With r2SCAN+D3(BJ)-ATM, we obtain for orthorhombic lithium oxide (Li2O) (Pnma, orthorhombic) (-1.2% (001) biaxial strain) an energy difference ΔE with respect to the unstrained lattice of 1.388 meV/atom and a direction-averaged in-plane stress σip (positive for tension) of -2.560 GPa. With r²SCAN, we obtain for TiSi2C3 (I-4m2) (-0.75% uniaxial strain along [001]) a volume per atom of 11.2 Å^3/atom.